DFT results

RbCsSiTeS2 [C2/m]; HSE06; calculated bandgap energy 2.9 eV